Computed values

DFT (r2SCAN) run on Hf2CuAu (space group P4mm) finished: calculated energy gap = 0.0 eV
hybrid DFT (HSE06) run on Cr2NbV3(PO4)6 (space group P1) finished: calculated energy gap = 2.2 eV
hybrid DFT (HSE06) run on Rb2Zr3OF12 (space group R-3m) finished: calculated energy gap = 7.5 eV
hybrid DFT (HSE06) run on Ca3Zn3Te2O12 garnet finished: calculated energy gap = 4.2 eV